optB88-vdW on rev-vdW-DF2 geometries run on (111) face of bare iridium, ordered monolayer of the alkyne C12H5F17 (R-C≡CH → RCC* + ½ H2, R = 1H,1H,2H,2H-perfluorodecyl), areal density 2.62 nm⁻², 1-molecule supercell (remark: not checked against measurements; noisy by about 0.05 eV) finished: work function of the uncoated surface = 5.78 eV
HSE06 on r2SCAN geometries run on carborundum (SiC) (F4̄3m, No. 216), interstitial lithium at the 90° Shockley partial with an carbon core, Burgers vector 1/6⟨112⟩, line along ⟨110⟩, glide plane (111), core structure: glide set, with the double-period reconstruction, one defect per 12.3 Å of line (remark: the same calculation in r2SCAN missed its lab check in Si) finished: binding energy to the dislocation (positive if they attract, Fermi level 0.55 eV above the valence band) = 0.86 eV, binding energy to the dislocation (positive if they attract, Fermi level 2.23 eV above the valence band) = 0.86 eV